Rb<sub>2</sub>Mg<sub>2</sub>SbBi in P4mm / GGA-PBEsol / directionally averaged hole effective mass (harmonic mean): 0.435 m_0 / VRH shear modulus G: 13.14 GPa / E<sub>Hill</sub>: 32.63 GPa / elastic stiffness c11: 49.36 GPa / elastic stiffness c12: 7.49 GPa
CuAu-ordered CuInS<sub>2</sub>, +1.5% biaxial strain in the (110) plane / HSE / ε<sub>⊥</sub> (normal to the (110) plane): -1.935 %
IrSi in P4/nmm / DFT-LDA / ΔE<sub>f</sub>: -0.50 eV atom⁻¹ [lab value: IrSi (Pnma): formation enthalpy -134 kJ/mol (298 K)]
Ga<sub>3</sub>AlAs<sub>2</sub>Bi<sub>2</sub> in Cmm2 / vdW-DF-cx / density of states within about 0.2 eV of the Fermi energy: 0.048 states/eV per atom
half-Heusler HfPtGe, +3.6% uniaxial strain along [001] / r²SCAN / calculated smallest valence-to-conduction band gap at the same k-point: 1.306 eV
NiO in R-3m, -2.25% uniaxial strain along [11-20] / GGA-PBEsol / mean lateral strain ε<sub>lat</sub>: 0.850 %
Cu<sub>3</sub>InC in Pm-3m / HSE / volume per atom: 13.1 Å³/atom
Mg<sub>3</sub>BeN<sub>2</sub>O in P4/mmm / GGA-PBEsol / electron effective mass: 0.24 m_0
HfTi<sub>3</sub>N<sub>2</sub> in Amm2 / PBEsol+DMFT / largest long-lived d-shell local moment in the paramagnetic state: 0.082 μ_B / largest instantaneous d-shell magnetic moment: 1.551 μ_B / mass enhancement m*/m: 1.154
Ag<sub>2</sub>HgSiSeTe<sub>3</sub> in Cm / GGA-PBEsol (remark: without LO-TO splitting) / highest Γ-point phonon frequency: 379 cm-1
Sc<sub>3</sub>Te in Cmcm / r²SCAN / density ρ: 4.578 g cm⁻³ / average nearest-neighbor distance: 2.945 Å / unit-cell parameter a: 3.747 Å / b: 11.33 Å / cell parameter along the c axis: 8.968 Å / average distance from the Te site to its 8 nearest neighbors: 2.956 Å
AsP<sub>3</sub>O<sub>4</sub>F<sub>4</sub> in P1 / rVV10 / lowest q = 0 optical phonon frequency ν<sub>opt</sub> (minus sign if imaginary): 57.85 cm-1